An iron-for-boron substitution in zinc blende boron monophosphide (space group F-43m) was studied in DD-RSH-CAM, where its d_min(Fe–P), q = +1 equals 2.20 Å, its distance of the Fe atom from the lattice site, charge +1 equals 0.06 Å, its d_min(Fe–P), q = 0 equals 2.18 Å, its distance of the Fe atom from the lattice site, charge 0 equals 0.01 Å, its d_min(Fe–P), q = -1 equals 2.17 Å and its distance of the Fe atom from the lattice site, charge -1 equals 0.01 Å.